At the DFT-PBEsol level, Hf₂Au₃Ga₃ (space group Amm2, No. 38) (uniaxial [001] strain of -2.4%) shows a cell parameter a of 4.653 Å, a b of 6.026 Å, a cell length c of 9.746 Å, a volumetric mass density of 14.06 g/cm3, an average nearest-neighbor distance of 2.812 Å and a shortest Ga–X distance (X in the first shell) of 2.803 Å.
According to rSCAN, Hf₂TiIrSi₄ (space group Pm, No. 6) has an electronic density of states near the Fermi level (within about 0.2 eV) of 0.418 states/eV per atom.